PBE+U predicts that rhombohedral Ba$_{3}$InCoO$_{6}$ (#167) has a lattice constant a of 10.19 Å and a lattice constant c of 11.40 Å.

r2SCAN gives Li2AgP (P63/mmc) (at 1.5 GPa) a lattice constant a of 4.303 Å, a lattice constant c of 7.522 Å, a density of 4.205 g/cm³, a mean distance to the nearest neighbour of 2.492 Å, a shortest distance from Ag to its first shell of neighbours of 2.484 Å and a longest distance from Ag to its first shell of neighbours of 2.786 Å.

PBE predicts that trigonal Ge$_{3}$Si (#164) (+0.8% uniaxial deformation along [0001]) has a lattice constant a of 4.008 Å, a lattice constant c of 13.28 Å, a density of 4.423 g/cm³, a mean distance to the nearest neighbour of 2.458 Å, a shortest distance from Ge to its first shell of neighbours of 2.450 Å and a longest distance from Ge to its first shell of neighbours of 2.508 Å.

PBE gives rhombohedral Bi$_{2}$FeAlO$_{6}$ (#146) (remark: not the ground state) a lattice constant a of 5.549 Å, a lattice constant c of 13.87 Å, a density of 8.036 g/cm³, a mean distance to the nearest neighbour of 2.009 Å, a shortest distance from Bi to its first shell of neighbours of 2.290 Å and a longest distance from Bi to its first shell of neighbours of 2.516 Å.